First-principles data

- an SnS-type monolayer of Si2SSe (Si and S above, Si and Se below), lowest form kept from a search in a 3×1 cell, on the polar form's lattice, space group P1: r2SCAN+rVV10 (remark: not checked against measurements; only roughly relaxed, and may have returned to the polar or another known form) magnitude of the electrostatic potential drop across it 0.26 V, vertical centre-to-centre distance between the highest and lowest atoms 3.90 Å